DFT results

[ωB97M-V/SMD//B3LYP-D4 with 12 explicit outer waters] the aqueous equilibrium [Zn(H2O)6]²⁺ + Br⁻ ⇌ [ZnBr(H2O)5]⁺ + H2O (remark: this method missed its lab check; the method's mean absolute error on like measurements is 1.8 log units): log10 of the complex formation constant at 25 °C = -0.2, standard reaction free energy ΔG° at 25 °C = 1.3 kJ/mol
[r2SCAN+rVV10] Si(001)-(2×1):H at an in-plane strain of +3.0%, neutral P atom on Si's site, 2.51 nm² cell: ⟨d(P–host)⟩ for the bonds of P in the top atomic layer = 2.36 Å, ⟨d(P–host)⟩ for P in atomic layer 2 = 2.35 Å, mean length of the P atom's bonds to the host (in the third atomic layer (between the dimer rows)) = 2.41 Å, mean length of the P atom's bonds to the host (in the third atomic layer (under a dimer row)) = 2.33 Å, mean length of the P atom's bonds to the host (in the fourth atomic layer (between the dimer rows)) = 2.40 Å, mean length of the P atom's bonds to the host (in the fourth atomic layer (under a dimer row)) = 2.34 Å
[ωB97M-V/SMD//B3LYP-D4] second transition state in the aqueous cleavage of the Si-O bond of Si(OH)2-O in the ring Si(OH)2O(Si(OH)2O)3 (a cluster model of SiO2) by HF2⁻, 3 further explicit waters, etchant at 1 mol/L, associative path; at this point: H transfer: Wiberg bond order between the central Si and the leaving O = 0.67, intrinsic atomic orbital (IAO) charge on the Si center = 1.92 e, partial charge on the leaving oxygen from intrinsic atomic orbital analysis = -1.02 e
[a collision-limit estimate on r2SCAN-D4//PBE0-D3(BJ) with Lindemann falloff] the gas-phase reaction SiBrI3 → SiBrI2 + I (remark: not checked against measurements): log₁₀ k_ub (s⁻¹), upper bound at T = 300 °C and p(N₂) = 100 Pa = -8.0
[HISS + transition-state theory with r2SCAN prefactors] an O vacancy in amorphous In-Ga-Zn oxide (In:Ga:Zn = 2:1:3), 162-atom sample no. 6 (remark: a learned potential made the glass; not checked against measurements; the highest saddle's energy is only estimated): log D (base 10, D in cm²/s) at 200 °C with E_F pinned at the CBM and trapping in the 0 charge state = -17.8
[r2SCAN] amorphous In-Ga-Zn oxide (In:Ga:Zn = 5:1:3), 24 Zn atoms, defect-free, quenched sample 2 (remark: not checked against measurements; a learned potential made the glass): average initial-state Zn 1s binding energy shift of the 17 atoms coordinated by 4 O, relative to the average over all Zn atoms = 0.09 eV, average initial-state Zn 1s binding energy shift of the 7 atoms coordinated by 5 O, relative to the average over all Zn atoms = -0.21 eV
[HSE06 on r2SCAN geometries] amorphous In-Ga mixed oxide with a molar In-to-Ga ratio of 1:2, Ga atom (bonded to 6 O at 1.88 to 2.32 Å), defect-free, quenched sample 2 (remark: such values missed their lab check; a learned potential made the glass): ⁷¹Ga C_Q = 26.8 MHz
[HSE06 on r2SCAN+rVV10 geometries] unsupported (001) nanosheet comprising 6 cationic layers of m-Hf₀.₅Zr₀.₅O₂ (P21/c), Hf and Zr in alternate planes, with 2 H2O taken up on each face per 27 Å² cell (remark: not checked against measurements; sensitive to the arrangement of H; the k-mesh can miss a band edge): ionisation potential referenced to the higher of the two faces' vacuum levels = 7.23 eV, E_vac − E_VBM at the surface with the lower E_vac = 6.98 eV, χ (face with higher E_vac) = 1.76 eV, electron affinity (EA) on the lower-vacuum-level side = 1.51 eV, theoretical band-gap energy (counting any surface states) = 5.5 eV
[rev-vdW-DF2] HI adsorbed on Al/Ir-terminated IrAl(110): nearest surface Ir distance from adsorbate I = 2.72 Å, r(I–H) within the adsorbate = 1.66 Å
[r2SCAN on HSE06 geometries] β-Si₃N₄ [P6₃/m], N-site Ge (Ge(N)), charge +2, spin 1/2, on the N site with 3 Si at a mean 1.73 Å, about C1 symmetry, nucleus: N with 3 Si at 1.70 to 1.75 Å, 2.83 Å from the atom with the most spin (remark: this charge is never the stable one): ¹⁴N NQCC = -1.71 MHz, Voronoi spin population of the atom = 0.102 electrons
[PBE0-D3(BJ)//ωB97X-D3(BJ)] gas-phase electron-impact dissociative ionization MoH₂Cl + e⁻ → Cl⁺ + MoH₂ + 2e⁻ (remark: not checked against measurements): thermodynamic threshold (T = 0 K) = 16.88 eV
[r2SCAN] zinc-blende GeSi [F4̄3m], Ge-site Se (Se(Ge)), ordered model, charge +1, 1 unpaired electron: distance between Se and its nearest Si neighbour = 2.52 Å, radial force constant of the shortest Se–Si pair = 2.7 eV/Å², Se–Si distance (2nd to 4th nearest Si atoms) = 2.57 Å, radial force constant k_r between Se and each of the 2nd to 4th closest neighbouring Si atoms = 1.2 eV/Å²
[ωB97M-V//ωB97X-D3(BJ)] gaseous C7H7 (SMILES Cc1cc[c]cc1) (remark: not checked against measurements): adiabatic ionisation energy = 7.94 eV
[r2SCAN-D4//ωB97X-D3(BJ)] gas-phase reaction HfCpCl3 + Si(OH)(CH3)(OSiH3)2 → Hf(OSi(CH3)(OSiH3)2)CpCl2 + HCl, second reactant: a molecular model of a silanol beside a methyl; surface modeled: a low-k organosilicate (remark: not checked against measurements; the saddle lies below the separated products): enthalpy of activation at 298 K (singlet pathway, from separated reactants) = -12.7 kJ/mol
[r2SCAN ΔSCF on r2SCAN+rVV10 geometries] HfO₂(001) (monoclinic, clean surface), Cl atom (in Cl3Ti; bonded to Ti, and to 2 Hf of the surface) of reacted TiCl4 (split into Cl3Ti (on Hf and O) and Cl (on Hf)), coverage 0.95 per nm² (remark: not checked against measurements; the surface is metastable, as it has a lower form; other products may be lower): Cl 2p3/2 core-level shift (CLS) from the line of Cl bound to Ti in gas-phase TiCl₄ = -0.53 eV, initial-state contribution to the Cl 2p3/2 core-level shift relative to Cl bonded to Ti in gas-phase TiCl₄ = 0.58 eV, final-state relaxation contribution to the Cl 2p3/2 chemical shift from chlorine bonded to titanium in the free TiCl₄ molecule = -1.11 eV
[r2SCAN+rVV10] Si(100)-(2×1), with one OH and one H on each dimer, and every OH on the same side of the row, band of the Si-O stretch of O bonded to Mo and Si (mixed with the Mo-O stretch of O bonded to Mo and Si; bend of OH bonded to Si; one mode per cell) at the reacting site after the step O-H* + MoO2Cl2 → O-MoO2Cl* + HCl, 1.2 nm² cell (remark: the product may have lower forms): mean internuclear distance r of the bonds taking part in the stretch = 1.683 Å, longitudinal interatomic force constant (Cartesian IFC) of the bond = 17.4 eV/Å², weight of the assigned motion in the band = 33 %
[optB88-vdW//r2SCAN+rVV10] clean (111) surface of copper, reaction RuO4 → RuO3* + O* at a full inhibitor layer of diethyl sulfide (bound by Et2S → C4H9S* + ½ H2; 2.7 per nm²), 1.48 nm² cell (remark: not checked against measurements; from a constrained structure, not a true saddle; the inhibitors move aside, over an unknown barrier): apparent activation energy relative to the separated reactants = -2.04 eV, activation barrier from the adsorbed state = 0.71 eV, E_TS(inhibited) − E_TS(uninhibited), each at its best site = -0.14 eV
[LC-ωPBE-D3(BJ)/SMD//B3LYP-D4] aqueous reaction Si(OH)₂NH(SiH₂NH)₃ (ring cluster model of silicon nitride) + HF with Si–N cleavage at Si(OH)₂-NH, 3 further explicit waters, etchant at 1 mol/L, an alternative to the lowest path found, associative path (remark: this method missed its lab check; ωB97M-V's Si-N barriers are far below those from measured etch rates): Δ‡G at 25 °C (greatest increase from the reactants or any preceding local minimum) = 55.7 kJ/mol
[a mean-field microkinetic model on rev-vdW-DF2 (worse than guessing on published processes)] thermal ALD of Ni2Si on Ni-terminated δ-Ni2Si(100) (axes b < a < c) from Ni(CH2CHCH2)Cp, then SiH3N(CH3)2, doses: 10 Pa for 2 s then 100 Pa for 10 s, with 5 s purges (remark: this model missed its lab check; growth from the precursor alone may be false; the precursor already loosens a ligand as it lands; the model has no sink for the precursor's carbon, so any that stays limits growth; saturation is unsure, as dense layers rebuild the surface; no growth of Ni2Si, with solid C favoured; that may be false, as this functional puts deposition too far uphill): net GPC (Ni, 200 °C) = 0.00 atoms/nm², net GPC (Si, 200 °C) = 0.00 atoms/nm², net GPC (Ni, 300 °C) = 0.00 atoms/nm², net GPC (Si, 300 °C) = 0.00 atoms/nm², net GPC (Ni, 400 °C) = 0.00 atoms/nm², net GPC (Si, 400 °C) = 0.00 atoms/nm²
[HSE06 (partly with r2SCAN force constants) + T-matrix and Boltzmann transport] 4H-SiC [P6₃mc], C-site Fe (Fe(C)), 4H polytype, quasi-cubic (k) C site, neutral, Fe relaxed off the site, like an interstitial beside a vacancy, averaged over directions (remark: the same calculation in r2SCAN missed its lab check; rough, as it's largely extrapolated to long waves; from a small supercell, whose images affect the defect strongly): phononic thermal conductivity at 300 K with 1 × 10²¹ defects per cubic centimetre = 64.9 W/m·K
[CCSD(T)//ωB97X-D3(BJ)] the gas-phase ion-pair formation e⁻ + SiFCl2 → SiCl2⁺ + F⁻ + e⁻ (remark: not checked against measurements): thermodynamic threshold (T = 0 K) = 10.91 eV
[r2SCAN] InAs:Se (F-43m, N_Se = 6.6×10²⁰ cm⁻³, 3.7% of As sites), periodic array of neutral dopants, at the undoped r2SCAN+rVV10 lattice, no spin-orbit coupling (remark: not checked against measurements): penetration of the Fermi level into the rigid conduction band of the undoped host filled with as many electrons = 1.344 eV, D(E_F) for rigid bands of the pure host at matched electron density = 3.5e+21 per eV per cm³
[transition-state theory on rev-vdW-DF2//r2SCAN+rVV10] clean (0001) surface of ruthenium, reaction thiophene → C4H3S* + H* (by C-H scission), 1.01 nm² cell, gas at 10 Pa (remark: this method missed its lab check on sticking probabilities; assumes that the H is carried off; with estimated vibrations): log10(r_net / s⁻¹) per site at 150 °C, competing reactions neglected = 4.3, log10(r_net / s⁻¹) per site at 250 °C, competing reactions neglected = 4.4, log10(r_net / s⁻¹) per site at 350 °C, competing reactions neglected = 4.4, log10(r_net / s⁻¹) per site at 450 °C, competing reactions neglected = 4.3
[r2SCAN] NiSi [Pnma], free-standing 1.19 nm diameter [100] nanowire, 48 atoms per repeat, as Ni24Si24: mean change in bond length after relaxation, relative to the as-cut structure = -1.1 %, maximum internuclear distance across the wire = 10.9 Å